PBEsol+DMFT predicts that a thin film exposing the (100) face of AlCu8 (approximately 8 Å thick, {110} in cubic notation, with nickel replacing the outermost copper) has a computed energy band gap of 0.00 eV. HSEsol gives a thin film exposing the (100) face of Ni2Sb2Y (thickness: approx. 9 Å, indexing: ordered cell, substitution: Pd for outermost Ni) a computed energy band gap of 0.00 eV.